YCo3 in Cmcm by r²SCAN -> avg. Bader charge (Y) 1.54 e, avg. Bader charge (Co) -0.51 e